Computed values

When bis(ethylcyclopentadienyl)ruthenium adsorbed on a full inhibitor layer of methanesulfonic acid (bound by MeSO3H + OH* → CH3SO3* + H2O; 3.4 per nm²) on a-SiO2 slab with 4.1 surface OH per nm² (surface cell area 1.45 nm², p = 10 Pa) is calculated with transition-state theory on ωB97M-V//r²SCAN+rVV10 (remark: not checked against measurements; one patch of a glass that a learned potential made; the slab has a lower form; with estimated vibrations), the lg θ_eq for molecular adsorption at 250 °C, with no reactions considered is -6.8.